Calculated properties

At the AM05+U level, ordered Mg0.25Cd0.5Zn0.25S [R3m, No. 160] shows an orientationally averaged effective hole mass (harmonic average) of 0.458 m₀. According to AM05, SrLiSb [P-6m2, No. 187] has a calculated energy gap of 0.29 eV. At the hybrid DFT (HSE06) level, BaCo2SbAs [I4mm, No. 107] shows an elastic stiffness coefficient c33 of 90.84 GPa, an elastic stiffness coefficient c44 of 52.15 GPa, a VRH Poisson's ratio of 0.232, an isotropic aggregate VP of 4.377 km/s, a vt (polycrystal) of 2.585 km/s and a Debye temperature from elastic constants of 310.4 K. At the HSE06+D3(BJ) level, Ga2SeS4 [C2/m] (remark: doubtful: the cell and its end members may not have kept one structure) shows a mixing enthalpy with respect to C2/m Ga2Se5 and C2/m Ga2S5 of -72.06 meV atom⁻¹. At the DFT (r2SCAN) level, KScTe2 [P63/mmc] shows an ε(0) of 14.2. At the PET-MAD-S 1.6 (machine-learned potential) level, Ga4N3As [P3m1, No. 156] (uniaxial strain ε = -1.5% along [1-100]) (remark: without LO-TO splitting) shows a highest phonon wavenumber at q = 0 (without LO–TO splitting) of 661 1/cm. According to PBEsol+SOC, GaPV2O8 [C2/m, No. 12] has a net spin moment of 0.17 μB/atom. According to MACE-MPA-0+D3(BJ) (machine-learned potential), ordered Ba0.5Sr0.5SO4 [R-3, No. 148] has a lowest Γ-point phonon frequency excluding acoustic modes (imaginary reported as negative) of 67.02 1/cm. According to r2SCAN+SOC, ordered Y3Al0.5Ga0.5N [Fm-3m, No. 225] (+2.25% [110]/[001] shear strain) has an average DOS within approximately ±0.2 eV of the Fermi level of 0.384 states/eV per atom, an energy difference ΔE with respect to the unstrained lattice of 2.314 meV atom⁻¹ and a shear stress of 1.532 GPa. At the PET-OMAD-S (machine-learned potential) level, Sc2GeS [R-3m, No. 166] shows a Voigt–Reuss–Hill shear modulus of 47.00 GPa, an E_Hill of 119.1 GPa, an elastic stiffness coefficient c11 of 134.4 GPa, an elastic stiffness coefficient c12 of 50.19 GPa, an elastic stiffness coefficient c13 of 62.68 GPa and an elastic stiffness coefficient c33 of 150.3 GPa. According to r2SCAN0, SrZrV2O8 [P-3m1, No. 164] has a calculated direct band gap of 5.772 eV. According to PET-OMat-S (machine-learned potential), ordered GaSe0.75S1.25 [P1, No. 1] (+2.4% biaxial strain in (001), no Poisson relaxation) has an energy difference ΔE with respect to the unstrained lattice of 5.181 meV atom⁻¹ and a mean in-plane normal stress in the tension-positive convention of 1.016 GPa. At the DFT (LDA) level, CsCaIrH6 [F-43m, No. 216] shows an average high-frequency dielectric constant of 3.913, a static refractive index n(0) averaged over directions of 1.978 and a ne − no of 0.000. At the DFT-PBEsol level, ScAlSe2O6F2 [Pm] shows an average volume per atom of 13.0 Å3/atom. According to PET-MAD-S 1.6+D3(BJ) (machine-learned potential), ordered RbCl0.25Br0.75 [Pm-3m, No. 221] (ε = +2.4% along [110], all other strain components zero) has a lowest Γ-point phonon frequency excluding acoustic modes (imaginary reported as negative) of 33.23 1/cm. According to hybrid DFT (HSE06), MgAg2SnSe4 [P-42m, No. 111] (uniaxial strain ε = +3% along [001]) has a calculated energy gap of 0.98 eV.